Simulation summary

W₃NbSe₃S₅ [Pm, monoclinic]; DFT (r2SCAN) (remark: doubtful: it includes the strain energy of another functional's geometry); enthalpy of mixing ΔH_mix from the Pm end members NbW₃Se₈ and NbW₃S₈: -3.115 meV atom⁻¹